First-principles data

| Crystal | Symmetry | Case | Functional | Remark | Result |
|---|---|---|---|---|---|
| α-TeO<sub>2</sub> | P4<sub>1</sub>2<sub>1</sub>2, tetragonal | manganese dopant on a tellurium site | DD-RSH-CAM | - | minimum Mn–O interatomic distance in charge state 0 1.73 Å; Mn displacement from the ideal lattice site, charge state 0 0.33 Å; minimum Mn–O interatomic distance in charge state -1 1.85 Å; Mn displacement from the ideal lattice site, charge state -1 0.42 Å; minimum Mn–O interatomic distance in charge state -2 2.02 Å; Mn displacement from the ideal lattice site, charge state -2 0.12 Å |
| amorphous In-Zn mixed oxide with a molar In-to-Zn ratio of 5:1 | - | In atom (neighbours O at 2.13, 2.20, 2.23, 2.23, 2.28 and 2.39 Å; nearest metal Zn at 2.87 Å; 2.4 Å from the defect) at an O vacancy (charge +2; the missing O was bonded to 4 In; nearest metals In at 1.8 Å, In at 2.4 Å, In at 2.9 Å, In at 3.0 Å and Zn at 3.2 Å) | HSE06 on r2SCAN geometries | such values missed their lab check, which had only other elements; a learned potential made the glass | ¹¹⁵In NQCC (C_Q) -237 MHz; η<sub>Q</sub> 0.43 |
| alpha-Al<sub>2</sub>O<sub>3</sub> | - | zinc–zirconium defect pair (Zn<sub>Al</sub>–Zr<sub>Al</sub>), charge 0, atom: Zr with 6 O at 2.03 to 2.07 Å, part of the defect | r2SCAN ΔSCF | such values missed their lab check, which had only other elements | Zr 3d core-level binding energy shift relative to substitutional Zr on the Al site in charge state +1 -0.74 eV; Zr 3d initial-state CLS vs. Zr_Al (q = +1) -0.76 eV; final-state contribution to the Zr 3d core-level shift relative to Zr on the Al site in charge state +1 0.02 eV |
| ZrB<sub>2</sub> | P6/mmm, hexagonal | indium diffusion via vacancies, on the Zr sublattice, in a pair with one Zr vacancy | PBEsol on r2SCAN geometries | the same calculation in r2SCAN missed its lab check; may not be converged with the cell's size | diffusion activation energy at constant vacancy concentration 5.21 eV |
| isolated Mn adatom on strained Cu(100) (in-plane ε<sub>xx</sub> = ε<sub>yy</sub> = −3%) | - | - | r2SCAN+rVV10 | not checked against measurements | activation energy for adatom hopping along the easiest direction 0.386 eV |
| Ni atom dissolved interstitially in amorphous La<sub>2</sub>Si<sub>2</sub>O<sub>7</sub> | - | charge state -1, averaged over the lowest-energy site in each cell | DFT (r2SCAN) | this method missed its lab check; a learned potential made the glass | minimum interatomic distance to Ni 2.00 Å |
| InAlP2 | P-4m2 | C on P's site | hybrid DFT (HSE06) | - | minimum C–Al interatomic distance in charge state -1 2.00 Å; C displacement from the ideal lattice site, charge state -1 0.04 Å |
| oxidative addition Mo(C<sub>6</sub>H<sub>6</sub>)(CO)<sub>2</sub>(g) + Si<sub>2</sub>H<sub>6</sub>(g) → Mo(C<sub>6</sub>H<sub>6</sub>)(SiH<sub>3</sub>)<sub>2</sub>(CO)<sub>2</sub>(g) | - | - | ωB97X-D3(BJ) | the path may end in a higher isomer of the product | Si–Si distance of the broken bond in the product 4.60 Å; residual Mayer bond order of the cleaved Si-Si bond in the product 0.00; newly formed Mo–Si bond distance in the product 2.52 Å; Mayer bond order between the newly bonded Mo and Si atoms in the product 0.81; Hirshfeld charge of the molybdenum atom in the product 0.20 e |
| rearranged amorphous InGaZnO<sub>4</sub> with OH | - | recoil ejection of OH from the surface, OH recoiling as a unit along the outward normal, bound to the surface by 2 O–Zn bonds, its O initially 0.61 Å below the uppermost atom, 1.16 nm² supercell at 0 K | r2SCAN+rVV10 on r2SCAN geometries | not checked against measurements; a learned potential made the glass | frozen-geometry removal energy E<sub>rem</sub> of neutral OH 4.98 eV |
| clean Mo(110) surface | - | Pt atom (bonded to 4 C, and to 4 Mo of the surface) of intact adsorbed Pt(MeCp)Me3, at a coverage of 0.89/nm² | RPBE ΔSCF on r2SCAN+rVV10 geometries | not checked against measurements; partly dissociated, with a bond stretched by over 18%; less sure for a transition metal in a compound | core-level Pt 4f7/2 binding-energy shift (relative to Pt bonded to 8 C in gaseous Pt(MeCp)Me3, after adding the adsorbate-free surface's work function) -1.57 eV |
| rock-salt PbSe | Fm-3m | Be on Pb's site | r2SCAN+rVV10 | - | Bader charge of the Be atom in charge state 0 1.64 e |
| cubic Y<sub>2</sub>O<sub>3</sub> | Ia-3, cubic | tin dopant on an yttrium site, Y site, CN = 6 (O), d<sub>avg</sub> = 2.28 Å, M = 1 μB (q = 0), 0 μB (q = -1) | r2SCAN + one-dimensional multiphonon theory with HSE06 coupling | one charge is never the lowest (negative U); such values missed their lab check badly, and real capture can be far faster | direct multiphonon electron capture cross-section at 300 K, charge state 0 4.1e-14 cm² |